[ωB97M-V//r²SCAN+rVV10] α-AlF3(11-20) slab, reaction Al* + 3 F* + 3 H(Me2amd)(g) → Al vacancy + Al(Me2amd)3(g) + 3 HF(g) (Me2amd = N,N'-dimethylacetamidinate) at a top Al atom (originally bonded to 5 F), 1.39 nm² cell (remark: r2SCAN+rVV10 missed its lab check on which materials etch): overall reaction energy per atom removed = 5.00 eV
[HSE06-D3(BJ)//r²SCAN+rVV10] FeCl2(10-14), reaction Fe* + 2 Cl* + 2 CH3CN(g) → Fe vacancy + FeCl2(CH3CN)2(g) at a top Fe atom (originally bonded to 5 Cl), 1.50 nm² cell (remark: not checked against measurements; includes a rearrangement of the surface; the vacancy's form may be peculiar to r2SCAN+rVV10): overall reaction energy per atom removed = 1.86 eV
[HSE06-D3(BJ)//r²SCAN+rVV10] bulk solid CrF3 (space group R-3c), etch reaction CrF3(s) + Hhfac(g) → CrF2(hfac)(g) + HF(g) (remark: only r2SCAN+rVV10 has a lab check's verdict): overall reaction energy per atom removed = 2.85 eV
[ωB97M-V//r²SCAN+rVV10] (01-12) GaF3 at the fivefold site, reaction Ga* + 3 F* + SiH4(g) → Ga vacancy + GaHF2(g) + SiH3F(g) at a top Ga atom (originally bonded to 5 F), 2.01 nm² cell (remark: r2SCAN+rVV10 missed its lab check on which materials etch): overall reaction energy per atom removed = 3.66 eV
[RPBE//r²SCAN+rVV10] bulk solid ScF3 (space group Pm-3m), etch reaction ScF3(s) + CH3SH(g) → ScF2(SCH3)(g) + HF(g) (remark: only r2SCAN+rVV10 has a lab check's verdict): overall reaction energy per atom removed = 3.40 eV
[r²SCAN+rVV10] fluorinated m-HfO2(-111) with 18.3 F/nm², reaction Hf* + 4 F* + TMEDA(g) → Hf vacancy + HfF4(TMEDA)(g) (TMEDA = tetramethylethylenediamine) at a top Hf atom (originally bonded to 6 F; already out on the surface, 6.3 Å from its lattice site), in a rebuilt form of the surface, 1.31 nm² cell (remark: not checked against measurements; the surface has many rebuilt forms, and lower ones may exist; the surface is metastable, as it has a lower form): overall reaction energy per atom removed = 0.43 eV
[HSE06-D3(BJ)//r²SCAN+rVV10] β-phase ZrF4(-111), reaction Zr* + 4 F* + 4 HBr(g) → Zr vacancy + ZrBr4(g) + 4 HF(g) at a top Zr atom (originally bonded to 6 F), 1.80 nm² cell (remark: r2SCAN+rVV10 missed its lab check on which materials etch): overall reaction energy per atom removed = 2.82 eV
[ωB97M-V//r²SCAN+rVV10] CuBr (110), reaction Cu* + Br* + 2 pyridine(g) → Cu vacancy + CuBr(py)2(g) (py = pyridine) at a top Cu atom (originally bonded to 3 Br), 1.78 nm² cell (remark: not checked against measurements; the whole slab distorted, so it may not be the real surface): overall reaction energy per atom removed = 0.66 eV
[RPBE//r²SCAN+rVV10] bare β-Ga2O3(010), reaction Ga* + 3 HCl(g) + THF(g) → Ga vacancy holding 3 H + GaCl3(THF)(g) at a top Ga atom (originally bonded to 3 O), 1.37 nm² cell (remark: not checked against measurements; the surface is metastable, as it has a lower form): overall reaction energy per atom removed = -4.59 eV
[ωB97M-V//r²SCAN+rVV10] HfF4 (-111), reaction Hf* + 4 F* + 3 Zn(C2H5)2(g) → Hf vacancy + HfF(C2H5)3(g) + 3 ZnF(C2H5)(g) at a top Hf atom (originally bonded to 6 F), 1.78 nm² cell (remark: r2SCAN+rVV10 missed its lab check on which materials etch): overall reaction energy per atom removed = 6.48 eV
[RPBE//r²SCAN+rVV10] clean CuO(111), reaction Cu* + 2 HCl(g) + PMe3(g) → Cu vacancy holding 2 H + CuCl2(PMe3)(g) at a top Cu atom (originally bonded to 3 O), 1.39 nm² cell (remark: not checked against measurements; another spin state is close in energy; its electronic state is in doubt; r2SCAN+rVV10 distorts this crystal's cell): overall reaction energy per atom removed = -2.04 eV
[rev-vdW-DF2//r²SCAN+rVV10] solid nickel (space group Fm-3m), etch reaction Ni(s) + Htfac(g) → Ni(tfac)(g) + 0.5 H2(g) (tfac = trifluoroacetylacetonate) (remark: only r2SCAN+rVV10 has a lab check's verdict): overall reaction energy per atom removed = 2.48 eV
[r²SCAN+rVV10] fluorinated rutile SnO2(110), with 9.3 F per nm², reaction Sn* + 4 F* + 3 HNMe2(g) → Sn vacancy + SnF(NMe2)3(g) + 3 HF(g) at a top Sn atom (originally bonded to 5 O and 1 F), 1.29 nm² cell (remark: this method missed its lab check on which materials etch; sensitive to the slab's thickness): overall reaction energy per atom removed = 7.53 eV
[RPBE//r²SCAN+rVV10] MgF2 (110), reaction Mg* + 2 F* + 2 HI(g) → Mg vacancy + MgI2(g) + 2 HF(g) at a top Mg atom (originally bonded to 5 F), 1.58 nm² cell (remark: r2SCAN+rVV10 missed its lab check on which materials etch): overall reaction energy per atom removed = 3.89 eV
[RPBE//r²SCAN+rVV10] bulk solid CuCl (space group F-43m), etch reaction CuCl(s) + Htfac(g) → Cu(tfac)(g) + HCl(g) (tfac = trifluoroacetylacetonate) (remark: only r2SCAN+rVV10 has a lab check's verdict): overall reaction energy per atom removed = 1.63 eV
[r²SCAN+rVV10] fluorinated anatase TiO2(101), with 10.3 F per nm², reaction Ti* + 4 F* + 2 NH3(g) → Ti vacancy + TiF4(NH3)2(g) at a top Ti atom (originally bonded to 4 O and 2 F), 1.16 nm² cell (remark: not checked against measurements): overall reaction energy per atom removed = 2.01 eV
[ωB97M-V//r²SCAN+rVV10] bulk CdF2 (space group Fm-3m), etch reaction CdF2(s) + HBr(g) → CdFBr(g) + HF(g) (remark: only r2SCAN+rVV10 has a lab check's verdict): overall reaction energy per atom removed = 2.07 eV
[r²SCAN+rVV10] LaCl3(10-10), reaction La* + 3 Cl* + 3 HBr(g) → La vacancy + LaBr3(g) + 3 HCl(g) at a top La atom (originally bonded to 8 Cl), 1.96 nm² cell (remark: this method missed its lab check on which materials etch): overall reaction energy per atom removed = 4.75 eV
[HSE06-D3(BJ)//r²SCAN+rVV10] bulk SnF4 (space group I4/mmm), etch reaction SnF4(s) + 2 CH3CN(g) → SnF4(CH3CN)2(g) (remark: only r2SCAN+rVV10 has a lab check's verdict): overall reaction energy per atom removed = 0.49 eV
[HSE06-D3(BJ)//r²SCAN+rVV10] MgCl2 (10-14), reaction Mg* + 2 Cl* + SMe2(g) → Mg vacancy + MgCl2(SMe2)(g) at a top Mg atom (originally bonded to 5 Cl), 1.56 nm² cell (remark: not checked against measurements): overall reaction energy per atom removed = 2.45 eV
[r²SCAN+rVV10] (01-12) FeF3 at the fivefold site, reaction Fe* + 3 F* + 2 Al(CH3)3(g) → Fe vacancy + FeF(CH3)2(g) + 2 AlF(CH3)2(g) at a top Fe atom (originally bonded to 5 F), 1.33 nm² cell (remark: this method missed its lab check on which materials etch): overall reaction energy per atom removed = 3.11 eV
[rev-vdW-DF2//r²SCAN+rVV10] bulk solid LiF (space group Fm-3m), etch reaction LiF(s) + Hdmae(g) → Li(dmae)(g) + HF(g) (dmae = 2-dimethylaminoethoxide) (remark: only r2SCAN+rVV10 has a lab check's verdict): overall reaction energy per atom removed = 3.10 eV
[HSE06-D3(BJ)//r²SCAN+rVV10] bare bixbyite-type Y2O3(111), reaction Y* + 3 HCl(g) + DME(g) → Y vacancy holding 3 H + YCl3(DME)(g) (DME = 1,2-dimethoxyethane) at a top Y atom (originally bonded to 5 O), 1.94 nm² cell (remark: not checked against measurements): overall reaction energy per atom removed = -2.19 eV
[RPBE//r²SCAN+rVV10] CoCl2(10-14) with one added CoCl2 unit, reaction Co* + 2 Cl* + NH3(g) → CoCl2(NH3)(g) at the added Co atom (originally bonded to 4 Cl), 1.49 nm² cell (remark: not checked against measurements; its electronic state is in doubt): overall reaction energy per atom removed = -0.56 eV